{"formula": "ZnC8O4F4·4H2O", "sg": "P-1", "xc": "HSE06 hybrid DFT", "high-frequency dielectric constant ε_∞": 2.55, "refractive index n": 1.60, "refractive index anisotropy (Δn)": 0.256, "below-gap reflectance": 0.053, "electronic part of the polarisability (α_el) [Å³ per formula unit]": 21.8}
{"formula": "Cm₆HfO₁₂", "sg": "R3̄", "case": "600 K", "xc": "r2SCAN meta-GGA", "phonon frequency at which cumulative κ_lat reaches 50% of the total [1/cm]": 41, "phonon frequency at which cumulative κ_lat reaches 90% of the total [1/cm]": 108}